DFT-r2SCAN gives Sr₂PdO₃ [Immm] a longest distance from O to its first shell of neighbours of 2.053 Å.
DFT-PBEsol gives SiWO₅ [Pm] (under biaxial strain of +0.5% in the (001) plane) a longest distance from O to its first shell of neighbours of 1.884 Å and a strain normal to the (001) plane of -0.179 %.
DFT-PBE predicts that InGaO₃ [R32] (under biaxial strain of -2.25% in the (101̄0) plane) (remark: doubtful) has a longest distance from O to its first shell of neighbours of 2.116 Å.
DFT-PBEsol predicts that Li₄InVO₆ [Cm] (under biaxial strain of +1% in the (001) plane) has a longest distance from O to its first shell of neighbours of 1.967 Å and a strain normal to the (001) plane of -1.288 %.
DFT-r2SCAN gives SnGeSi₂O₈ [P1] a longest distance from O to its first shell of neighbours of 1.955 Å.
DFT-PBE predicts that Bi2SiO5 [Cmc21] has a longest distance from O to its first shell of neighbours of 2.317 Å.
DFT-PBEsol predicts that SrCaRu2O6 [Imm2] (-1% uniaxial strain along [100]) has a longest distance from O to its first shell of neighbours of 2.000 Å and a mean transverse strain of 0.305 %.
DFT-r2SCAN predicts that Ta₃VO₁₀ [Pm] (under biaxial strain of +1.5% in the (001) plane) has a longest distance from O to its first shell of neighbours of 2.166 Å and a strain normal to the (001) plane of -1.225 %.
DFT-PBEsol gives YScAl₂O₆ [P2₁/c] (external pressure of 2.5 GPa) a longest distance from O to its first shell of neighbours of 1.868 Å and a change in volume of -1.667 %.
DFT-PBEsol gives KLaTi2O6 [Amm2] (+1% biaxial strain in the (001) plane) a longest distance from O to its first shell of neighbours of 2.023 Å and a strain normal to the (001) plane of -0.668 %.
DFT-r2SCAN predicts that B-tantalum pentoxide [C2/c] (under biaxial strain of +0.75% in the (010) plane) has a longest distance from O to its first shell of neighbours of 2.155 Å and a strain normal to the (010) plane of -0.620 %.
DFT-PBEsol gives silica [Ima2] (under biaxial strain of +0.75% in the (100) plane) a longest distance from O to its first shell of neighbours of 1.622 Å and a strain normal to the (100) plane of -0.650 %.